Calculated properties

- half-Heusler SnPtZr: r²SCAN lattice constant a 6.380 Å, density 10.36 g/cm³, mean distance to the nearest neighbour 2.763 Å
- HfMo3C2N2 in P-3m1: MACE-MPA-0 (machine-learned potential) bulk modulus 314 GPa